Calculated properties

[r²SCAN] double perovskite Sr2YOsO6: EFG V_zz (Sr) = -4.34 ×10²¹ V/m², η of the EFG at Sr = 0.53, magnitude of the Sr quadrupole coupling constant = 32.0 MHz, highest nuclear quadrupole resonance frequency of strontium = 5.21 MHz, EFG V_zz (Y) = 0.92 ×10²¹ V/m², η of the EFG at Y = 0.52
[r²SCAN+rVV10] MnAuInTe3 (Cmcm): EFG V_zz (Mn) = 3.45 ×10²¹ V/m², η of the EFG at Mn = 0.19, magnitude of the Mn quadrupole coupling constant = 27.5 MHz, highest nuclear quadrupole resonance frequency of manganese = 8.19 MHz, EFG V_zz (In) = 16.4 ×10²¹ V/m², η of the EFG at In = 0.14